[PBEsol+D3] CaMg2S3 (P-3m1), (11-20) surface, 9.4 Å film: electron affinity = 2.52 eV
[HSEsol] FInSe (No. 12), free-standing 2D crystal, 2 layers: electron affinity = 4.24 eV